Calculations on a Hf(Nb) center (next to 1 C and 5 N) in Ti5Nb3C2N6 in Pm (on 1 of 6 sublattice sites) with HSE06 (remark: doubtful: it includes the strain energy of another functional's geometry) yield a ΔE_sub of -1.19 eV. With r²SCAN+D4, we obtain for P substituting for S (site 2 of 6) in Cd3Zn5S6Te2 in P3m1 (1 in 18) a ΔE_sub of 2.31 eV. Calculations on a Sn(Mg) center (site 1 of 2) in Mg3WPt12 in P4/mmm (on 1 of 6 sublattice sites) with LDA (remark: doubtful: it includes the strain energy of another functional's geometry) yield a ΔE_sub of 0.56 eV. With PBEsol, we obtain for an I(Br) center (1-fold site) in rubidium hexabromotellurate (Rb2TeBr6) in I4/m (on 1 of 24 sublattice sites) a ΔE_sub of 0.38 eV. Calculations on a Cu(Ag) center in TaCo4Ag in F-43m (on 1 of 4 sublattice sites) with HSE06 (remark: doubtful: it includes the strain energy of another functional's geometry) yield a ΔE_sub of -0.51 eV. Calculations on a Sn(Bi) center (site 3 of 3) in ScBi3Sb2Te9 in P3m1 (on 1 of 9 sublattice sites) with LDA (remark: doubtful: it includes the strain energy of another functional's geometry) yield a ΔE_sub of -0.01 eV. Calculations on Ga substituting for Mg in BaMgH4 in Cmcm (1 in 8) with SevenNet-l3i5 (machine-learned potential) yield a ΔE_sub of 1.05 eV. With MACE-MPA-0 (machine-learned potential), we obtain for Al substituting for Ta in L12 TaCo3 in Pm-3m (1 in 8) a ΔE_sub of 0.20 eV.